DFT-HSE06 gives CaPd2Sn in R-3m, No. 166 (+1.5% uniaxial strain along [1-100]) a volume of 21.5 Å³/atom.
DFT-r2SCAN gives V5Au in Cmmm, No. 65 a volume of 13.8 Å³/atom.